According to AM05, tetragonal MnAgZnIn (space group P4mm) (uniaxially strained by -0.75% along [110]) has a near-Fermi-level density of states (DOS, window half-width ≈ 0.2 eV) of 0.515 states/eV per atom, an average vF of 4.170 10⁵ m/s, a maximum local spin moment of 3.004 Bohr magnetons, an E_strained − E_unstrained of 0.234 meV/atom and a σ (uniaxial, tension positive) of -0.549 GPa.
According to DFT-r2SCAN, rhombohedral Ba2AuO2Cl (space group R-3m) ((11-20) biaxial strain, ε∥ = +2%, ε⊥ = 0) has an E_strained − E_unstrained of 6.190 meV/atom and an average in-plane stress (tensile positive) of 1.816 GPa.